Calculated properties

Compound; Symmetry; System; Functional; Remark; Result; measured
tetragonal CsHF2; I4/mcm; -; LDA; -; formation energy -2.52 eV per atom; formation enthalpy = -923.8 kJ/mol (single crystal, 298 K)
GaAl2Bi3; Imm2; -; SevenNet-l3i5 (machine-learned potential); -; volume 33.8 Å³ per atom; -
trigonal LiIO3; P3; tin substitutional on iodine, 1 in 6; PBEsol; -; "net spin moment of the cell 0.998 μB; largest spin moment on one atom 0.105 μB"; -
Al2GaSe2S; -; 2D slab; PET-OMat-S (machine-learned potential); -; formation energy -0.72 eV per atom; -
cubic ordered Sc2Mg0.5Zn0.5S4; F-43m; -; RPBE; doubtful: it includes the strain energy of another functional's geometry; formation energy -1.62 eV per atom; -
Cd2SSe; Pmn21; (100) surface, 8.4 Å film; HSE06@PBE; -; electron affinity 4.14 eV; -
monoclinic ordered In0.2Ga0.4Al0.4As; Cm; -; PBE; -; "lattice constant a 13.66 Å; lattice constant b 4.126 Å; lattice constant c 10.10 Å; density 4.574 g/cm³; mean distance to the nearest neighbour 2.500 Å; β of the conventional cell 119.4 °"; -
rhombohedral scandium thallium selenide ScTlSe2; R-3m; -; HSEsol; -; computed smallest direct gap 1.806 eV; -